DFT results

α-cristobalite SiO2(101) surface with 4.9 single silanols/nm², etch step (*O)3SiCl + H2O(g) → (*O)2SiCl(OH) + *OH (H2O breaking the Si-O back bond), A_cell = 1.63 nm²
functional: rev-vdW-DF2//r²SCAN+rVV10
remark: not checked against measurements
initial-state adsorption energy E_ad (negative for binding): -0.70 eV

slab of Si(110) whose top-layer atoms are each capped with one H, etch step (*Si)(*SiH)2SiH → the surface without it + SiH2(g) (SiH2 leaving, with its neighbour's H), A_cell = 1.25 nm²
functional: r²SCAN+rVV10
remark: a structure isn't fully relaxed; the saddle covers only part of the step
Si-H distance at the transition state (a bond that the reaction forms): 1.59 Å
scissile Si–H bond length in the transition structure: 2.43 Å
Si-Si distance at the transition state (a bond that the reaction breaks, shortest of 3): 2.35 Å
Si-Si distance at the transition state (a bond that the reaction breaks, longest of 3): 2.57 Å
lower bound on the imaginary frequency of the transition state: 637 1/cm